Simulation summary

## orthorhombic Sc₆NiGa₅(010) [No. 65], 6.9 Å slab
r2SCAN results
density of states within about 0.2 eV of the Fermi level: 0.769 states/eV per atom

## tetragonal LaCo₂SiP [No. 107]
PBEsol+DMFT results
largest lasting moment of a d shell in the paramagnet: 0.370 μB
largest instantaneous moment of a d shell: 1.407 μB

## SrScIn, (100) film, about 7 Å thick (on the ordered crystal's own axes), with Al for the outermost In
TM results
work function: 3.23 eV

## tetragonal Ca₂PdNi₃As₄ [No. 115], neutral Pd_Ca defect, 30-atom host supercell
HSE06 results
density of states within about 0.4 eV of the Fermi level: 0.426 states/eV per atom

## rhombohedral Cd₇S₃SeTe₃ [No. 160], neutral Va_Te defect (site 3 of 3), 42-site supercell, all Δμ = 0 relative to the elemental phases
MACE-MPA-0+D3(BJ) (machine-learned potential) results
defect formation energy: 2.12 eV

## Al4Te4BrClI2 [P1]
HSE06+D3 results
density: 3.684 g/cm³
mean distance to the nearest neighbour: 2.439 Å
lattice constant a: 7.957 Å
lattice constant b: 7.957 Å
lattice constant c: 8.239 Å
mean distance from Cl to its nearest neighbour: 2.102 Å

## orthorhombic Ca₂BiSbSe₄F₂ [No. 74]
SevenNet-l3i5+D3(BJ) (machine-learned potential) results
transverse speed of sound in a polycrystal: 1.857 km/s
elastic Debye temperature: 219.3 K

## tetragonal HfS(110) [No. 109], 13.1 Å slab
r²SCAN+D3(BJ) results
electron affinity: 2.77 eV

## monoclinic Au₄AgSn [No. 12]
mBEEF results
remark: doubtful: it includes the strain energy of another functional's geometry
energy of formation: -0.07 eV per atom

## BaAu2GaGe [Cmme]
r²SCAN+SOC results
density of states within about 0.4 eV of the Fermi level: 0.468 states/eV per atom

## orthorhombic YNbN₂ [No. 62]
PBEsol results
volume: 12.3 Å³ per atom

## SnAsTe3, Al substituting for As in a sheet, 1 in 7
PBEsol results
work function: 4.88 eV